DFT results

Formula	Symmetry	System	Functional	Remark	Result
ZnCd3Se4	P-43m	-	PBE0@PBE	-	calculated width of the largest electronic gap close to E_F 2.194 eV; calculated occupied-unoccupied gap 2.194 eV
CrTl2AgCl6	C2/m	neutral native chromium interstitial, 30-site supercell	r²SCAN	-	calculated width of the largest electronic gap close to E_F 0.923 eV; calculated occupied-unoccupied gap 0.000 eV
CuFrCl3	C2/c	bromine on the chlorine site (5-fold site), 1/18 substitution	HSE06	doubtful	calculated width of the largest electronic gap close to E_F 2.707 eV
AlCa3Na3Sb4	P6_3mc	-	LDA	-	calculated width of the largest electronic gap close to E_F 0.428 eV; calculated occupied-unoccupied gap 0.428 eV